DFT results

* AlTi<sub>2</sub>BaO<sub>6</sub> [Cm, monoclinic], uniaxial strain ∥ [001]: +2%, transverse dimensions constant: HSE06 net magnetic moment μ 0.1 μB per atom
* Fe<sub>2</sub>Cu<sub>2</sub>Sr<sub>3</sub>O<sub>5</sub>Se<sub>2</sub> [I4/mmm, tetragonal]: HSE06 net magnetic moment μ 0.7 μB per atom
* Al<sub>8</sub>Ga<sub>4</sub>PtPdLa<sub>2</sub> [I4/mmm, tetragonal]: HSE06 E<sub>form</sub> -0.8 eV per atom
* Ni<sub>4</sub>ReY [F-43m, cubic], fixed YMnNi<sub>4</sub> cell: LDA net magnetic moment μ 0.5 μB per atom